Computed values

## LiZrCu2Au2 (Imm2)
MACE-MPA-0 (machine-learned potential) results
bulk modulus: 112 GPa

## Ta2Nb5 (R-3m)
DFT (PBEsol) results
bulk modulus: 189 GPa

## CsLaTe<sub>2</sub> (R3m)
SevenNet-0 (machine-learned potential) results
bulk modulus: 19 GPa

## Fr<sub>3</sub>Cu<sub>2</sub>AgSb<sub>2</sub> (C2/m)
DFT (PBEsol) results
bulk modulus: 18 GPa

## Pt5Zn3 (Cmmm)
hybrid DFT (HSE06) results
bulk modulus: 206 GPa

## TiSn2TaS8 (P2/m)
rVV10 results
bulk modulus: 38 GPa

## VWFe<sub>2</sub> (P4/mmm)
DFT (PBEsol) results
bulk modulus: 293 GPa

## ZrTiNi<sub>2</sub>Ge<sub>2</sub> (R3m)
MACE-MPA-0 (machine-learned potential) results
bulk modulus: 142 GPa